Calculated properties

## F-covered Si(111) with one F adsorbed on each first-layer Si atom, recoil ejection of SiF from the surface, SiF group with 3 Si–Si bonds to the solid and its Si at 1.61 Å below the outermost atom, launched as a whole with 7.628 eV along the outward normal, 1.15 nm² surface cell, T = 0 K, single trajectory
r²SCAN molecular dynamics results
largest displacement in the slab (as the SiF comes clear): 0.46 Å